Crystal	Symmetry	Case	Method	Remark	Result
AgZn₂GaS₄	I-42m, tetragonal	-	PBEsol	-	static refractive index n(0) averaged over directions 2.595
gamma′-Co₄N	-	+3% biaxial strain in the (111) plane	r2SCAN	-	atomic volume 10.5 Å³/atom
SrGa₄O₇	C2/c, monoclinic	+0.75% uniaxial strain along [010]	LDA	-	calculated direct band gap 2.478 eV
L12 Fe3Ga	Pm-3m	+2% biaxial strain in the (001) plane, other dimensions held	PBEsol+DMFT	-	largest lasting magnetic moment of any d shell in the paramagnetic regime 1.991 μB; maximum short-time (τ = 0) d-shell moment 2.436 μB
SrLaCu₄Si₄	Cmmm, orthorhombic	-	PBEsol	-	electronic DOS in a window of about ±0.4 eV centered on the Fermi energy 0.328 states/eV per atom; isotropic shear modulus μ (Hill approximation) 66.09 GPa; VRH-averaged elastic modulus E 164.2 GPa; frequency of the highest optical mode at Γ in the computed cell 370.0 1/cm; Poisson's ratio from the Hill-averaged bulk and shear moduli 0.243; polycrystalline longitudinal sound velocity 5.747 km/s
CaTi2Pt3	P4/mmm	-	LDA	-	electronic DOS in a window of about ±0.2 eV centered on the Fermi energy 1.031 states/eV per atom
YNiSiN	P4/nmm, tetragonal	-	r2SCAN	-	D_calc 5.817 g/cm^3; mean nearest-neighbour distance 2.012 Å; a-axis lattice constant 3.634 Å; c lattice constant 8.201 Å; mean Y-site bond distance (CN = 5) 2.523 Å
CdSnS₂	C2/m, monoclinic	+1.2% biaxial strain in the (001) plane	PBEsol	-	calculated E_gap 0.00 eV
LaPtSbO6	P312	-	LDA	-	formation enthalpy -2.07 eV per atom
ordered CsAuZnTe₀.₅Se₁.₅	Cm, monoclinic	-	DSH	-	calculated E_gap 3.38 eV
half-Heusler TiRhSb	F-43m	-	HLE17	-	electron effective mass 0.65 m0
Sn2S3Te	Pmn21	-	LDA	doubtful: it includes the strain energy of another functional's geometry	formation enthalpy -0.36 eV per atom
Ca₂CuAuO₄	P4/mmm, tetragonal	-	optB86b-vdW	doubtful: it includes the strain energy of another functional's geometry	formation enthalpy -1.77 eV per atom
CsLiSe	P4/nmm	-	LDA	without LO-TO splitting	maximum zone-center phonon frequency (no LO-TO splitting) 359 1/cm
Sr₆AsN	C2/m, monoclinic	-	TASK	-	electronic DOS in a window of about ±0.2 eV centered on the Fermi energy 0.674 states/eV per atom
ordered In₀.₂Al₀.₈P₀.₂As₀.₈	R3m, rhombohedral	+2% biaxial strain in the (0001) plane	GFN1-xTB (tight binding)	-	energy difference ΔE with respect to the unstrained lattice 6.214 meV/atom; average of the two in-plane principal stresses (tension taken as positive) 2.163 GPa
MgBeSn₂As₄	I-4, tetragonal	-	TM	-	direction-averaged hole mass m_h (harmonic mean) 0.168 m0
Rb₆Cl₂IBr₃	C2, monoclinic	-	MACE-MPA-0 (machine-learned potential)	-	bulk modulus K 12 GPa
CsRbTe	F-43m, cubic	-	HSE06	-	calculated E_gap 2.58 eV
Cu₂CdGeSe₂Te₂	Fmm2, orthorhombic	-	PBEsol	-	θ_D from elastic constants 219.6 K
Mo5W4	P-3m1	-	r2SCAN	-	D_calc 14.23 g/cm^3; mean nearest-neighbour distance 2.727 Å; a-axis lattice constant 4.472 Å; c lattice constant 8.184 Å; mean Mo-site bond distance (CN = 8) 2.735 Å
KYSSe	R3m	-	PBEsol	-	atomic volume 26.6 Å³/atom
Y₂CuZnAs₂O₂	P-4m2, tetragonal	-	BEEF-vdW	-	atomic volume 17.4 Å³/atom
AuGa2AlSb4	C2/m	-	HSE06	-	atomic volume 23.9 Å³/atom